{"compound": "RuSi", "space_group": "Pm-3m", "system": "La on Si's site, rich limits set by the pure elements or spontaneous vacancies, ignoring other compounds", "method": "r²SCAN", "remark": "not checked against measurements", "heat of solution of bulk lanthanum at the Ru-rich limit [eV]": 3.01, "heat of solution of bulk lanthanum at the Si-rich limit [eV]": 3.28}
{"compound": "single interstitial La atom in a-Ru₅₀Ti₅₀", "system": "geometry-optimized from the largest cavities, site average", "method": "PBEsol on r2SCAN geometries", "remark": "not checked against measurements; a learned potential made the glass", "solution energy referenced to bulk La [eV]": 1.26, "saddle-point solution energy of the lowest-barrier hop vs. bulk La [eV]": 2.54}